Simulation summary

* clean Rh(111), ordered monolayer of C6H6O (R-OH → RO* + ½ H2, R = phenyl), 2-molecule cell, 4.6 molecules/nm²: optB88-vdW on rev-vdW-DF2 geometries (remark: this kind of calculation missed its lab check; such changes were mostly too negative; noisy by about 0.05 eV) change in work function after coating (Δφ) -1.40 eV
* adsorbate-free RuAl(110), ordered monolayer of the thiol C11H24S (R-SH → RS* + ½ H2, R = undecyl), 1-molecule cell, 3.99 molecules/nm²: BEEF-vdW on rev-vdW-DF2 geometries (remark: this kind of calculation missed its lab check; r2SCAN+rVV10's magnetism here may be an artefact; such changes were mostly too negative) change in work function after coating (Δφ) -1.07 eV
* clean Co(0001), ordered monolayer of the carboxylic acid C7HF5O2 (R-COOH → RCOO* + ½ H2, R = pentafluorophenyl), 1-molecule cell, 2.72 molecules/nm²: rev-vdW-DF2 (remark: this kind of calculation missed its lab check; such changes were mostly too negative) change in work function after coating (Δφ) -0.02 eV
* clean Pt(111), ordered monolayer of the amine C8H19N (R-NH2 → RNH2*, R = octyl), 2-molecule cell, 4.28 molecules/nm²: optB88-vdW on rev-vdW-DF2 geometries (remark: this kind of calculation missed its lab check; such changes were mostly too negative; noisy by about 0.05 eV) change in work function after coating (Δφ) -3.36 eV